Computed values

* SiSe in No. 14, (100) surface: r2SCAN+rVV10 γ_surf 0.13 J m-2
* Ba3O2Cl in P-3m1, (01-12) surface: r2SCAN γ_surf 0.30 J m-2
* NbGeAs in No. 129: r2SCAN E_f -0.51 eV/atom
* MgCdGe2P4 in No. 82: r2SCAN, on the structure from r2SCANh ion-clamped dielectric constant from the r2SCAN meta-GGA 9.46